Simulation summary

When C2H6Se6 [P21/c] (at 4 GPa) is calculated with r2SCAN+D3(BJ), the V/N is 14.4 Å3/atom.